r2SCAN meta-GGA predicts that ZrAuZn (space group P6_3/mmc) has a product of resistivity and electron mean free path along the least favourable axis of 24.2 ×10⁻¹⁶ Ω m².
r2SCAN meta-GGA predicts that Fe2IrZn (space group P4/mmm) has an unscreened Drude plasma frequency ħω_p of 5.51 eV, a lowest unscreened intraband plasma energy over electric-field directions of 4.82 eV, a lowest-energy plasmon of 16.21 eV, a −ε′/ε″ (633 nm) of 0.32, a solar absorptivity of the opaque material of 36 % and a luminous transmittance T_lum for a 10 nm thin film of 19 %.
r2SCAN meta-GGA predicts that FeNiPdPt (space group I-4m2) has a 5d-projected electron count per Pt site in the occupied bands of 9.1 and a band center ε_5d − EF of occupied Pt states of -3.69 eV.
r2SCAN meta-GGA predicts that Y3Cu4Al7 (space group C2/m) has an average Bader volume of Y of 15.7 Å^3, an average Bader volume of Cu of 20.6 Å^3 and an average Bader volume of Al of 16.6 Å^3.
r2SCAN + spin-orbit coupling gives NaSnBrCl2 (space group P2_1/m) a spin-orbit-induced spin splitting in the valence band of 0.00 meV, an α (VB spin splitting) of 0.00 eV Å, a spin splitting ΔCB of 0.00 meV and a linear spin-splitting coefficient of the conduction band of 0.00 eV Å.
r2SCAN+U gives NiRhRuO6 (space group P-31c) an O quadrupolar coupling constant CQ (absolute value) of 2.61 MHz and a highest O NQR frequency of 0.719 MHz.
r2SCAN meta-GGA predicts that ScPd2 (space group C2/m) has a σ_abs/V for a small spherical nanoparticle in water at λ = 400–700 nm of 13 μm²/μm³ and a σ_abs/V for a small spherical nanoparticle in water at λ = 700–1350 nm of 6.1 μm²/μm³.
r2SCAN meta-GGA gives Zr3Co2Ru (space group Cmmm) a product of resistivity and electron mean free path along the least favourable axis of 16.2 ×10⁻¹⁶ Ω m² and a spin polarization of the current of 19 %.
r2SCAN meta-GGA predicts that Zr6In2C (space group P4/mmm) has an imaginary part of the interband dielectric function at 3 eV of 16 and an imaginary part of the interband dielectric function at 5 eV of 8.7.
r2SCAN+rVV10 predicts that CsK4Br5 (space group Immm) has an E above hull of 24 meV/atom, a cohesive energy per atom of 3.16 eV atom⁻¹ and a mass density of 3.05 g/cm3.
r2SCAN+rVV10 gives RaSr2P2 (space group P-3m1) an average Bader volume of Ra of 34.8 Å^3, an average Bader volume of Sr of 22.4 Å^3 and an average Bader volume of P of 48.1 Å^3.
r2SCAN meta-GGA predicts that SrNbNiAs2 (space group I-4m2) has a N(EF) of 0.69 per eV per atom.
r2SCAN + spin-orbit coupling predicts that KTiS2 (space group R3m) has a magnetocrystalline anisotropy K of -0.042 MJ/m³, a MAE of -0.022 meV per magnetic atom and a μ₀M_spin of 0.14 T.
r2SCAN meta-GGA predicts that Mg3Ni2Sn3 (space group Cmcm) has a DOS(EF) (with SOC) of 0.41 per eV per atom.
r2SCAN meta-GGA gives NbRhCu (space group I4mm) a product of resistivity and electron mean free path along the least favourable axis of 12.8 ×10⁻¹⁶ Ω m².
r2SCAN+U gives CoTeO4 (space group P2_1/c) a 44 component of the elastic stiffness tensor in Voigt notation of 135 GPa, a 55 component of the elastic stiffness tensor in Voigt notation of 97.4 GPa, a 66 component of the elastic stiffness tensor in Voigt notation of 119 GPa, a 15 component of the elastic stiffness tensor in Voigt notation of 36.2 GPa, a 25 component of the elastic stiffness tensor in Voigt notation of -20.3 GPa and a 35 component of the elastic stiffness tensor in Voigt notation of 17.4 GPa.
r2SCAN meta-GGA gives YCuIn4 (space group Cmcm) a reflectance at a wavelength of 450 nm of 67 %, a reflectance at a wavelength of 550 nm of 67 %, a reflectance at a wavelength of 633 nm of 68 % and a reflectance at a wavelength of 650 nm of 68 %.
r2SCAN meta-GGA predicts that Ti3Co2Ni (space group P-3m1) has a N(EF) of 0.66 per eV per atom.
r2SCAN meta-GGA gives RuPt2Al4 (space group R-3m) a L* value of 75, a CIELAB red-green coordinate a* of -7, a CIE 1976 b* coordinate of 0.00 and a colour coordinate C* (CIELAB) of 7.
r2SCAN meta-GGA gives sodium lutetium sulfide (space group R-3m) a Vzz at the Na nucleus of -0.20 ×10²¹ V/m², an asymmetry parameter η of the Na EFG tensor of 0.00, a Na quadrupolar coupling constant CQ (absolute value) of 0.513 MHz, a highest Na NQR frequency of 0.256 MHz, a Vzz at the Lu nucleus of 2.57 ×10²¹ V/m² and an asymmetry parameter η of the Lu EFG tensor of 0.00.
r2SCAN meta-GGA gives Ni6IrPd (space group P4/mmm) a calculated band gap including spin-orbit coupling of 0.00 eV.
r2SCAN+rVV10 predicts that C4H2N2NiO5S (space group P2_1) has a maximum integrated spin magnetization within an atomic sphere of 1.65 μB, an avg. spin splitting (VBM − 1 eV to VBM) of 0.016 eV, a mean spin splitting ⟨ΔEs⟩ of the empty bands (lowest 1 eV) of 0.006 eV and a min E(other magnetic orders) − min E(altermagnetic orders) of 0.1 meV per magnetic atom.
r2SCAN+rVV10 predicts that Cs4Y3ScSe8 (space group R-3m) has a calculated bandgap energy of 1.95 eV.
r2SCAN meta-GGA predicts that WIrB4 (space group P-6m2) has a Vzz at the W nucleus of -29.7 ×10²¹ V/m² and an asymmetry parameter η of the W EFG tensor of 0.00.
r2SCAN+rVV10 predicts that C16H26Cu2N4O12 (space group P-1) has a 24 component of the elastic stiffness tensor in Voigt notation of 0.0 GPa, a 25 component of the elastic stiffness tensor in Voigt notation of -2.7 GPa, a 26 component of the elastic stiffness tensor in Voigt notation of -1.5 GPa, a 34 component of the elastic stiffness tensor in Voigt notation of 9.9 GPa, a 35 component of the elastic stiffness tensor in Voigt notation of 28.1 GPa and a 36 component of the elastic stiffness tensor in Voigt notation of 5.7 GPa.
r2SCAN meta-GGA gives HfZrMnSi2 (space group C2/m) a 46 component of the elastic stiffness tensor in Voigt notation of -0.3 GPa.
r2SCAN + spin-orbit coupling predicts that Cs3MgSn2Cl9 (space group P-3m1) has a spin-orbit-induced spin splitting in the valence band of 0.00 meV, an α (VB spin splitting) of 0.00 eV Å, a spin splitting ΔCB of 0.00 meV and a linear spin-splitting coefficient of the conduction band of 0.00 eV Å.
r2SCAN+U gives AgCuScF6 (space group C2/c) a magnetization of 0.090 T.
r2SCAN+rVV10 gives Cs2TeI4Cl2 (space group I4/mmm) a mh* (ab plane) of 0.69 m_e.
r2SCAN meta-GGA gives La2RhZn6 (space group P-3m1) an orbital-resolved DOS at EF for La 5d (eV⁻¹ per La atom) of 1.31, an orbital-resolved DOS at EF for La 4f (eV⁻¹ per La atom) of 0.12, an orbital-resolved DOS at EF for Rh 4d (eV⁻¹ per Rh atom) of 0.43 and an orbital-resolved DOS at EF for Zn 3d (eV⁻¹ per Zn atom) of 0.012.
r2SCAN+rVV10 gives Rb5ZnO2Te (space group P4/mmm) a calculated bandgap energy of 0.00 eV.
r2SCAN meta-GGA predicts that La2Zn (space group Cmcm) has an average volume per atom of 30.3 Å3/atom.